CaYCu2Ge2 (P-3m1)
functional: r²SCAN
ratio of absorption cross-section to particle volume for a small sphere suspended in water at wavelengths of 400 to 700 nm: 30 μm²/μm³
ratio of absorption cross-section to particle volume for a small sphere suspended in water at wavelengths of 700 to 1350 nm: 5.4 μm²/μm³

La2 Ru3 Si1 (R-3m, No. 166)
functional: r²SCAN
ratio of absorption cross-section to particle volume for a small sphere suspended in water at wavelengths of 400 to 700 nm: 13 μm²/μm³
ratio of absorption cross-section to particle volume for a small sphere suspended in water at wavelengths of 700 to 1350 nm: 3.7 μm²/μm³

N1 Nb3 Si1 (Cmcm, No. 63)
functional: r²SCAN
ratio of absorption cross-section to particle volume for a small sphere suspended in water at wavelengths of 400 to 700 nm: 12 μm²/μm³
ratio of absorption cross-section to particle volume for a small sphere suspended in water at wavelengths of 700 to 1350 nm: 4.4 μm²/μm³

Ga2 In1 La4 (R-3m, No. 166)
functional: r²SCAN
ratio of absorption cross-section to particle volume for a small sphere suspended in water at wavelengths of 400 to 700 nm: 16 μm²/μm³
ratio of absorption cross-section to particle volume for a small sphere suspended in water at wavelengths of 700 to 1350 nm: 5.0 μm²/μm³